We ran DFT (PBEsol) on Nb2W3Mo4 [P-3m1] (-1% biaxial strain parallel to (0001)) and found that its lowest q = 0 optical phonon frequency ν_opt (minus sign if imaginary) is 117.2 cm⁻¹.
We ran MACE-MPA-0 (machine-learned potential) on BaSrO4 [Cmmm] and found that its lowest q = 0 optical phonon frequency ν_opt (minus sign if imaginary) is -35.14 cm⁻¹.
When PNS [P32] is calculated with DFT (PBEsol), the lowest q = 0 optical phonon frequency ν_opt (minus sign if imaginary) is 79.04 cm⁻¹, the direction-averaged optical dielectric constant is 6.294, the polarization-averaged long-wavelength refractive index is 2.509 and the birefringence (n_e − n_o) is 0.038.
When ordered Ga0.5In0.5As0.25Sb0.75 [R3m] is calculated with DFT (r2SCAN), the lowest q = 0 optical phonon frequency ν_opt (minus sign if imaginary) is 31.67 cm⁻¹.